DFT results

Q: What does OFR2 give for Al2ZrO5 (Cmcm) (+0.5% biaxial strain in the (001) plane)?
A: The calculated E_gap is 4.81 eV.

Task: estimate the LDA result for TiNb₂Mo₃ (Cmm2) (+1.2% (100) biaxial strain).
Answer: calculated E_gap 0.00 eV

Q: What does AM05 give for BaSnZnSb₂ (Cmc2₁) (P = 2 GPa)?
A: The calculated E_gap is 0.00 eV.

Task: estimate the B1WC result for InGa₂Al₂N₅ (R3m).
Answer: calculated E_gap 2.00 eV

Task: estimate the HSE06 result for AgInSn2 (P4/mmm).
Answer: calculated E_gap 0.00 eV

Q: What does HSE06 give for CsCoS₂ (Immm) (-3.6% [001] uniaxial strain, lateral dimensions fixed) (remark: doubtful)?
A: The calculated E_gap is 1.01 eV.

Task: estimate the HSE06 result for Ti3N4 (C2/m) (on the lattice of Hf3N4).
Answer: calculated E_gap 1.36 eV
In experiments on unstrained Ti3N4 (phase not stated), the optical gap is 0.93 eV.

Q: What does TASK give for GeSi₅ (P3m1) (P = 0.5 GPa)?
A: The calculated E_gap is 1.00 eV.

Task: estimate the HSE06 result for Zr₃TeS₃Se₂ (Cm).
Answer: calculated E_gap 0.50 eV

Q: What does HSE06 give for GaAlN2 (P4/nmm) (+4.5% shear strain between [110] and [001])?
A: The calculated E_gap is 3.14 eV.

Task: estimate the MS-PBEl result for Mg2ZrTaN4 (P2/m).
Answer: calculated E_gap 0.00 eV

Q: What does HSE06 give for Sc₃In₃GaN₇ (R3m) (+1% (0001) biaxial strain)?
A: The calculated E_gap is 1.75 eV.

Task: estimate the HSE06 result for BaInGeH (P3m1).
Answer: calculated E_gap 0.82 eV

Task: estimate the HSE06 result for MnFe₂Co₃ (P4/mmm) (-2.4% (110) biaxial strain).
Answer: calculated E_gap 0.00 eV

Task: estimate the HSE06+D3 result for AlCl2I (C2/m) (remark: doubtful: it relaxed to a cell whose proportions differ from the given one's by over 8%).
Answer: calculated E_gap 4.98 eV

Q: What does r²SCAN give for Hg₄Se₃S (Amm2) (P = 3 GPa)?
A: The calculated E_gap is 0.00 eV.

Task: estimate the WC result for Li₆PO₅I (F4̄3m).
Answer: calculated E_gap 5.25 eV

Q: What does PBEsol give for Ga₂AlB₃N₂Sb₄ (Cm)?
A: The calculated E_gap is 0.00 eV.

Q: What does PBEsol+SOC give for Os4Al3Si (P4/mmm)?
A: The calculated E_gap is 0.00 eV.

Task: estimate the r²SCANh result for zinc blende MgSe (F4̄3m).
Answer: calculated E_gap 3.86 eV
When it is measured, the band gap is 4.0 eV (zincblende).

Task: estimate the GW (G0W0@r²SCAN) result for CsYIn₂I₄Br₂ (P1) (uniaxial strain ε = -1% along [001]).
Answer: calculated E_gap 3.92 eV

Task: estimate the HSE06 result for SrCa₄CdS₆ (C2/m).
Answer: calculated E_gap 3.70 eV

Q: What does HISS give for Pd₁₀MgZn (C2/m)?
A: The calculated E_gap is 0.00 eV.

Q: What does HSE06 give for MgGa2SiN4 (I-42m) (-1.5% biaxial strain in the (001) plane)?
A: The calculated E_gap is 4.36 eV.

Q: What does optB88-vdW give for magnesite (MgCO3) (R-3c) (-4.5% uniaxial strain along [1-100], other dimensions held)?
A: The calculated E_gap is 5.01 eV.

Q: What does HSE06+D3(BJ) give for NbPtMo2S8 (P-6m2)?
A: The calculated E_gap is 0.00 eV.

Task: estimate the WC result for RbMgBi (P4/nmm) (-2.25% biaxial strain in the (110) plane, other dimensions held).
Answer: calculated E_gap 0.41 eV

Q: What does HISS+SOC give for In2GaAlAs4 (Amm2) (on the lattice of In2GaAlSb4) (remark: doubtful: the gap is so narrow that the bands may be crossed or inverted)?
A: The calculated E_gap is 0.11 eV.

Q: What does PBEsol give for CaLa₂Se₄ (Fd3̄m)?
A: The calculated E_gap is 2.14 eV.

Q: What does HSE06 give for ZrRu₂Sn (Fm3̄m) (+0.5% (001) biaxial strain) (remark: doubtful)?
A: The calculated E_gap is 0.42 eV.

Task: estimate the HSE06 result for SrPdTe (F4̄3m) (lattice fixed to that of CaPdTe).
Answer: calculated E_gap 1.40 eV

Q: What does evGW0@r²SCAN give for IrSF (P3m1)?
A: The calculated E_gap is 2.68 eV.